First-principles data

Task: estimate the PBE0-D3(BJ) result for gaseous cyclo[CH2CH2CH2CH2CH2CH2].
Answer: shortest C-H distance 1.090 Å, longest C-H distance 1.10 Å and C-C distance 1.52 Å